First-principles data

compound, symmetry, functional, result
A-site-ordered perovskite Fe4Cu3PrO12, -, r2SCAN+U, nearest-neighbour bond length d(Cu–O) 1.86 Å; nearest-neighbour bond length d(Fe–O) 2.01 Å; nearest-neighbour bond length d(Pr–O) 2.62 Å
Ni3S2 (nickel subsulfide), Cmcm, DFT (r2SCAN), nearest-neighbour bond length d(Ni–S) 2.28 Å